DFT results

r²SCAN+rVV10//rev-vdW-DF2 predicts that NH2 adsorbed on Ru(0001) precovered with 1.3 chd per nm² (1.59 nm² cell, chd: 1,3-cyclohexadiene) (remark: the same calculation in rev-vdW-DF2 missed its lab check on clean surfaces; the search may have missed a lower arrangement of the layer; the clean surface's cell may differ in width) has a change in adsorption energy from the clean surface (positive if weaker) of 0.14 eV.
rev-vdW-DF2 gives Al(CH3)3 on F-precovered Mo(110) (7.1 F/nm²) (1.12 nm² cell) (remark: this method missed its lab check on clean surfaces; the layer rearranges into a higher form than its reference, and a lower one may exist; an adsorbed state may be short-lived) a change in adsorption energy from the clean surface (positive if weaker) of 0.39 eV.